| compound | symmetry | system | method | remark | result |
|---|---|---|---|---|---|
| ScPd2Ni | #123 | neutral Pd_Sc defect, supercell size: 32 atoms | MS0 | - | density of states N(E) averaged over approximately E_F ± 0.4 eV 0.572 states/eV per atom; spin polarization around the Fermi energy -51.96 %; maximum atom-resolved spin moment 0.824 μB |
| Ag4In | #166 | - | r²SCAN+SOC | doubtful | density of states N(E) averaged over approximately E_F ± 0.2 eV 0.312 states/eV per atom |
| YMn4Si2 | Cmmm | neutral Si-on-Mn antisite (6-fold site), 28-atom cell | DFT-r2SCAN | doubtful | spin polarization around the Fermi energy -13.23 %; maximum atom-resolved spin moment 2.835 μB |
| Heusler TiFe2Ga | - | - | DFT-r2SCAN | doubtful: the cell may not be fully relaxed | maximum atom-resolved spin moment 2.103 μB |
| L12 MnNi3 | Pm-3m | Ga substituting for Ni, 1 in 24 | r²SCAN+rVV10 | - | density of states N(E) averaged over approximately E_F ± 0.4 eV 0.618 states/eV per atom; spin polarization around the Fermi energy -26.02 %; maximum atom-resolved spin moment 3.611 μB |
| Sc2ZrZn (1 1 0) surface | #123 | 6.8 Å thick | DFT-r2SCAN | - | mean nearest-neighbour distance 2.891 Å; z_max − z_min of the slab's atomic positions 4.479 Å; separation of the closest pair of atoms 2.846 Å |
| CrAs2 (1 0 0) surface | #36 | 9.1 Å thick | DFT-PBEsol | doubtful | net magnetic moment μ 0.23 μ_B/atom |
| fluorite-type PtAl2 | Fm-3m | (311) surface, 10.7 Å film | DFT-r2SCAN | - | mean nearest-neighbour distance 2.490 Å; z_max − z_min of the slab's atomic positions 9.508 Å; separation of the closest pair of atoms 2.437 Å |